Calculated properties

| compound | symmetry | method | result |
|---|---|---|---|
| rhombohedral NiBa | R-3m | r2SCAN+rVV10 | exfoliation energy (E_exf) 38.8 meV Å⁻²; layer exfoliation energy (ΔE_exf) 147 meV per atom; monolayer density of states at the Fermi level 0.52 per eV per atom; Φ_monolayer 2.76 eV; net magnetisation M of the isolated layer 0.71 μB per formula unit |
| GaSe | P-6m2 | r2SCAN+rVV10 | exfoliation energy (E_exf) 15.0 meV Å⁻²; layer exfoliation energy (ΔE_exf) 46 meV per atom; IE (monolayer) 6.07 eV; depth of the monolayer conduction band minimum below the vacuum level 3.52 eV |
| monoclinic NiTl2I4Br2 | C2/m | r2SCAN+U+rVV10 | exfoliation energy (E_exf) 18.8 meV Å⁻²; layer exfoliation energy (ΔE_exf) 91 meV per atom; IE (monolayer) 5.53 eV |
| Ti2PSe2 | R-3m | r2SCAN+rVV10 | exfoliation energy (E_exf) 24.5 meV Å⁻²; layer exfoliation energy (ΔE_exf) 53 meV per atom; monolayer density of states at the Fermi level 0.38 per eV per atom; Φ_monolayer 5.47 eV; monolayer thickness excluding van der Waals radii 5.95 angstrom |
| BiSeAt | P3m1 | r2SCAN+rVV10 | exfoliation energy (E_exf) 17.1 meV Å⁻²; layer exfoliation energy (ΔE_exf) 89 meV per atom; electrostatic potential step across the monolayer 0.47 eV |
| orthorhombic SnSe | Fmm2 | r2SCAN+rVV10 | exfoliation energy (E_exf) 19.5 meV Å⁻²; layer exfoliation energy (ΔE_exf) 88 meV per atom; exfoliation energy from a more stable stacking 30.4 meV Å⁻²; IE (monolayer) 4.67 eV |
| monoclinic RhMnTe4 | P2/m | r2SCAN+rVV10 | exfoliation energy (E_exf) 28.9 meV Å⁻²; layer exfoliation energy (ΔE_exf) 131 meV per atom; exfoliation energy without layer relaxation 38.3 meV Å⁻²; monolayer density of states at the Fermi level 0.34 per eV per atom; Φ_monolayer 5.06 eV |
| C3H2KN5O5 | P21/c | r2SCAN+rVV10 | exfoliation energy (E_exf) 26.5 meV Å⁻²; layer exfoliation energy (ΔE_exf) 29 meV per atom; exfoliation energy without layer relaxation 36.7 meV Å⁻²; IE (monolayer) 5.61 eV |
| tetragonal RuSrGe | P4/nmm | r2SCAN+rVV10 | exfoliation energy (E_exf) 45.5 meV Å⁻²; layer exfoliation energy (ΔE_exf) 145 meV per atom; monolayer density of states at the Fermi level 0.22 per eV per atom; VB–CB overlap (monolayer) 0.19 eV; Φ_monolayer 2.49 eV |
| monoclinic Mn2CdI6 | C2/m | r2SCAN+U+rVV10 | exfoliation energy (E_exf) 11.0 meV Å⁻²; layer exfoliation energy (ΔE_exf) 38 meV per atom; exfoliation energy from a more stable stacking 13.3 meV Å⁻² |
| InOBr | Pmmn | r2SCAN+rVV10 | exfoliation energy (E_exf) 14.1 meV Å⁻²; layer exfoliation energy (ΔE_exf) 34 meV per atom; IE (monolayer) 7.55 eV; depth of the monolayer conduction band minimum below the vacuum level 4.50 eV |
| monoclinic Cu3Te2O6F2 | C2/m | r2SCAN+rVV10 | exfoliation energy (E_exf) 28.7 meV Å⁻²; layer exfoliation energy (ΔE_exf) 64 meV per atom; IE (monolayer) 5.64 eV |
| Ta2PdSe4S2 | C2/m | r2SCAN+rVV10 | exfoliation energy (E_exf) 21.5 meV Å⁻²; layer exfoliation energy (ΔE_exf) 75 meV per atom; monolayer density of states at the Fermi level 0.13 per eV per atom; VB–CB overlap (monolayer) 0.26 eV; Φ_monolayer 5.40 eV |
| triclinic Ti2LiI6 | P-1 | r2SCAN+U+rVV10 | exfoliation energy (E_exf) 12.5 meV Å⁻²; layer exfoliation energy (ΔE_exf) 62 meV per atom; exfoliation energy from a more stable stacking 13.0 meV Å⁻² |
| orthorhombic RuLa2C | Immm | r2SCAN+rVV10 | exfoliation energy (E_exf) 67.9 meV Å⁻²; layer exfoliation energy (ΔE_exf) 248 meV per atom; monolayer density of states at the Fermi level 0.87 per eV per atom; Φ_monolayer 3.12 eV; monolayer thickness excluding van der Waals radii 3.46 angstrom |
| monoclinic Hg2BrF | Cm | r2SCAN+rVV10 | exfoliation energy (E_exf) 22.2 meV Å⁻²; layer exfoliation energy (ΔE_exf) 130 meV per atom; electrostatic potential step across the monolayer 0.31 eV |
| monoclinic SnGeS3 | P2_1/c | r2SCAN+rVV10 | exfoliation energy (E_exf) 19.5 meV Å⁻²; layer exfoliation energy (ΔE_exf) 68 meV per atom; IE (monolayer) 5.89 eV; depth of the monolayer conduction band minimum below the vacuum level 3.64 eV |
| rhombohedral ZrLi2I6 | R-3 | r2SCAN+rVV10 | exfoliation energy (E_exf) 12.8 meV Å⁻²; layer exfoliation energy (ΔE_exf) 64 meV per atom; IE (monolayer) 6.58 eV |
| triclinic Sb2OS2 | P-1 | r2SCAN+rVV10 | exfoliation energy (E_exf) 23.8 meV Å⁻²; layer exfoliation energy (ΔE_exf) 99 meV per atom; IE (monolayer) 5.56 eV; depth of the monolayer conduction band minimum below the vacuum level 3.33 eV |
| monoclinic MnP5O15 | P2_1/m | r2SCAN+U+rVV10 | exfoliation energy (E_exf) 17.7 meV Å⁻²; layer exfoliation energy (ΔE_exf) 28 meV per atom; IE (monolayer) 9.70 eV; depth of the monolayer conduction band minimum below the vacuum level 8.48 eV |
| Hf2PS2 | R-3m | r2SCAN+rVV10 | exfoliation energy (E_exf) 20.8 meV Å⁻²; layer exfoliation energy (ΔE_exf) 48 meV per atom; monolayer density of states at the Fermi level 0.26 per eV per atom; Φ_monolayer 5.36 eV; monolayer thickness excluding van der Waals radii 5.95 angstrom |
| trigonal SnBi2Tl2O6 | P-3 | r2SCAN+rVV10 | exfoliation energy (E_exf) 20.4 meV Å⁻²; layer exfoliation energy (ΔE_exf) 54 meV per atom; IE (monolayer) 5.40 eV |
| CaFeC | P4/nmm | r2SCAN+rVV10 | exfoliation energy (E_exf) 81.1 meV Å⁻²; layer exfoliation energy (ΔE_exf) 161 meV per atom; monolayer density of states at the Fermi level 0.43 per eV per atom; Φ_monolayer 3.46 eV; net magnetisation M of the isolated layer 0.44 μB per formula unit |
| Sn2PoSe6 | C2/m | r2SCAN+rVV10 | exfoliation energy (E_exf) 16.6 meV Å⁻²; layer exfoliation energy (ΔE_exf) 73 meV per atom; exfoliation energy from a more stable stacking 16.9 meV Å⁻² |